Simulation summary

At the r2SCAN+rVV10 level, PbRuCl6 in C2/m shows a theoretical minimum direct band gap of 0.50 eV and a bandgap calculated with spin–orbit coupling (SOC) of 0.49 eV.